{"formula": "OsAl", "sg": "Pm-3m, #221", "case": "bromine interstitial defect, in equilibrium with Br2 at 1 bar, compound phases excluded", "xc": "PBEsol on rescaled r²SCAN geometries", "remark": "not checked against measurements; the small cell strains the interstitial, raising its energy", "log10 of the bromine solubility (atoms per host atom) at 100 °C": -110.5, "log10 of the bromine solubility (atoms per host atom) at 400 °C": -63.5, "log10 of the bromine solubility (atoms per host atom) at 800 °C": -41.7}
{"formula": "Mo3Si", "sg": "Pm-3n", "case": "interstitial Br, under 1 bar of Br2, if no compound forms", "xc": "PBEsol on rescaled r²SCAN geometries", "remark": "not checked against measurements; the small cell strains the interstitial, raising its energy", "log10 of the bromine solubility (atoms per host atom) at 100 °C": -133.1, "log10 of the bromine solubility (atoms per host atom) at 400 °C": -76.0, "log10 of the bromine solubility (atoms per host atom) at 800 °C": -49.4}
{"formula": "Al3Sc", "sg": "Pm-3m", "case": "interstitial Br, Br takes a site of Al and pushes that atom out, under 1 bar of Br2, if no compound forms", "xc": "r²SCAN+rVV10 on rescaled r²SCAN geometries", "remark": "not checked against measurements", "log10 of the bromine solubility (atoms per host atom) at 100 °C": -59.5, "log10 of the bromine solubility (atoms per host atom) at 400 °C": -34.7, "log10 of the bromine solubility (atoms per host atom) at 800 °C": -23.1}